According to ωB97M-V/SMD//B3LYP-D4, the aqueous cleavage of the Si-H bond of SiHF2-H by F⁻ (3 further explicit waters, etchant at 1 mol/L, associative path) (remark: this method missed its lab check; no saddle was found, so a constrained structure stands in for it) has a Gibbs free energy of the first transition state (Si-F bond formation) relative to the separated reactants at 25 °C of 29.7 kJ mol⁻¹.